DFT results

Calculations on interstitial B in the Σ5 (210)[001] symmetric tilt GB of CaF2-structured NiSi2 (1 solute atom per 1.30 nm²) with RPBE (remark: not checked against measurements; may depend strongly on the coverage; the cut leaves faces that lie above the crystal's plain ones) yield a change in Griffith work of interfacial separation per solute atom (Rice-Wang, negative if embrittling), solute at the energetically preferred site on either fracture surface of -0.17 eV. With r²SCAN, we obtain for a Ti atom (bonded to 5 N at 2.05 to 2.25 Å and 1 Si at 2.87 Å; 1.9 Å from the defect's centre; in the electrode's outer plane against the amorphous SiO2) at an O vacancy (2.0 Å into the amorphous SiO2 from the electrode's outer plane) in a stack of amorphous HfO2 and amorphous SiO2 between TiN(001) electrodes with 1.7 more O per nm² (remark: one small model of the interface; the stack has a lower, rebuilt form) a ground-state net Bader charge on the titanium atom of 1.88 e. Calculations on a Ga atom (bonded to 4 O; 3.75 Å from the defect) at an O vacancy with one H 2.2 Å away (charge -1; as H on metal; the missing O was bonded to 1 Ga and 3 Zn; the metals nearest to the vacant site are Ga at 1.5 Å, Zn at 1.7 Å, Zn at 1.8 Å, Zn at 2.0 Å and Ga at 3.3 Å) in amorphous GaZnO_x (Ga/Zn = 1/1) with LAK on r2SCAN geometries (remark: such values missed their lab check; a learned potential made the glass; metals trap two of the electrons; the sign means little, as η is near 1) yield a ⁷¹Ga C_Q of 21.0 MHz. With r²SCAN, we obtain for SH-decorated Si dangling bond with three Si back-bonds near the HfSiO4/Si(001) interface (in the silicon layer, 0.6 Å away from interface 2 with HfSiO4, bottom (001) face) (remark: one site in one model; its depth differs with its charge; this method missed its lab check) a S-H bond distance, charge state 0 of 1.345 Å, a harmonic wavenumber of the S-H stretching vibration for charge state 0 of 2657 1/cm, a S-H stretching-mode wavenumber including anharmonicity, charge state 0 of 2559 1/cm, a harmonic S–²H stretching frequency, charge state 0 of 1908 1/cm and an anharmonic S-D stretching frequency, charge state 0 of 1857 1/cm. Calculations on Mo diffusion via vacancies in RuSi (ruthenium silicide) (Pm-3m, #221) (substituting for Ru, as a complex with a vacant Ru site) with r²SCAN (remark: not checked against measurements; an upper bound; activation energies built on it missed their lab check) yield a barrier to long-range 3D migration of 3.63 eV and a peak energy of the highest impurity–vacancy exchange step, measured from the most strongly bound impurity–vacancy pair of 3.51 eV. With LAK on r2SCAN geometries, we obtain for an In atom (bonded to 5 O; to 6 O without the defect; 2.38 Å from the defect) at an O vacancy (charge +2; the missing O was bonded to 4 In; nearest metals In at 2.4 Å, In at 2.4 Å, In at 2.7 Å, In at 2.9 Å and Zn at 3.6 Å) in amorphous InZnO_x (In/Zn = 2/1) (remark: such values missed their lab check, which had only other elements; a learned potential made the glass) a quadrupole coupling constant C_Q of ¹¹⁵In of 310 MHz. With HSE06 at r2SCAN's lattice, we obtain for the F_O-Al_Y associate in cubic Y2O3 (charge state 0, C1 symmetry) an average Al–O bond length over 4 bonds to the defect Al of 1.853 Å and an average F–Y bond length over 2 bonds to the defect F of 2.274 Å. With HISS, we obtain for N_O in HfZrO4 (hafnium zirconium oxide) (Pc, #7) (O position, neighbour shell 2 Hf + 1 Zr averaging 2.11 Å, spin moment 0 μB at q = +1, 1 μB at q = 0) (remark: a lower electronic state was found; one charge is never the lowest (negative U); one vibration describes it poorly; such values missed their lab check) a S (q = +1, from the q = 0 geometry) of 38, a ħΩ (charge +1, +1/0 configuration coordinate) of 63 meV and a ħΩ (charge 0, +1/0 configuration coordinate) of 39 meV. With ωB97M-V/SMD//B3LYP-D4, we obtain for the aqueous-solution reaction SiF3(Si(GeH3)(SiH3)2) + H2O2 ⇌ SiF3(OSi(GeH3)(SiH3)2) + H2O, read left to right (solutes in molecular (undissociated) form, 1 M in pure water, implicit solvation only) (remark: checked against only a few measurements) a free energy of reaction ΔG_r (T = 25 °C) of -497.8 kJ mol⁻¹ and a Δ_rE (electronic) of -512.6 kJ mol⁻¹. Calculations on CH3CH(CH3)NC(CH2)NCH(CH2)CH2 adsorbed on Ni/Si-terminated NiSi(010) (axes b < a < c) with r2SCAN+rVV10//rev-vdW-DF2 (remark: the same calculation in rev-vdW-DF2 missed its lab check) yield an E_f [CH4(g)/NH3(g)/H2(g) reference] of 6.07 eV. With RPBE//r2SCAN+rVV10, we obtain for the etch step HF(g) → F (on 1 Zr) + H (on 1 O), with the surface's Zr-F and Zr-F formed, and O-Zr and Zr-F parted (HF splitting its H-F bond, starting over Zr and O) on monoclinic ZrO2(-111) fluorinated to 18.0 F nm⁻² (A_cell = 1.33 nm²) (remark: not checked against measurements; the surface is metastable, as it has a lower form) an E_ads of the reactant (negative if bound) of 0.01 eV and a relative energy of the product (separated reactants = 0) of 0.80 eV. Calculations on H interstitial near the GeO2–Ge(111) interface (d = 2.2 Å from interface 1 into a-GeO2, bonding: 1 O (q = +1), 1 O (q = -1)) with TASK (remark: one site in one model; a metastable level in HSE06; the H stays a proton, with its electrons on the stack's own atoms; the same calculation in HSE06 missed its lab check) yield a Fermi energy relative to the Ge VBM at which charge states +1 and 0 are equally stable of 0.68 eV and a Fermi energy relative to the Ge VBM at which charge states 0 and -1 are equally stable of 0.43 eV. Calculations on Mg_4 cluster on bare TiSi2(001) with the C54 (Strukturbericht) structure with r2SCAN+rVV10 (remark: the thin slab distorts; the surface is metastable, as it has a lower form; this method missed its lab check; reactions weren't searched for, so a lower one may exist) yield an energy of the surface-bond-breaking configuration relative to the lowest-energy intact configuration of -0.32 eV. Calculations on a short-circuited W(110)/wurtzite Al0.67Sc0.33N(0001)/W(110) capacitor (8 cation planes thick, ordered alloy with zigzag chains of the rarer cation, bcc W strained to fit the film, abrupt single-domain model, with 1/3 N removed for each outermost cation at its top interface, polarized away from the top interface) with PBEsol on r2SCAN+rVV10 geometries (remark: not checked against measurements; includes any change in the interface's reconstruction) yield an energy change from the stoichiometric interface (relative to N2 at 0 K, uncorrected) of 1.88 eV per N removed. With rev-vdW-DF2, we obtain for an ordered monolayer of the silanetriol C12H12O3Si (O-H* + R-Si(OH)3 → O-Si(OH)2R* + H2O, R = biphenyl-4-yl) on 4H-polytype SiC(0001) with every topmost Si atom bearing one OH (remark: not checked against measurements; on the hexagonally stacked one of this polytype's two terraces; the silanes aren't cross-linked; a small difference, which magnifies errors; at one density or more, a packing that reacted further is lower, so the layer may not last) a differential reaction energy per molecule from 4.07 to 4.88 molecules/nm² (negative = favorable) of 4.7 eV. Calculations on SiH2Cl2(ads) → SiHCl2(ads) + H(ads) on Si-terminated PtSi(011), axes b < a < c, at an F precoverage of 5.1 nm⁻² (slab cell with a surface area of 1.58 nm²) with RPBE//rev-vdW-DF2 (remark: not checked against measurements) yield a ΔE of reaction with adsorbates at infinite separation of 0.52 eV.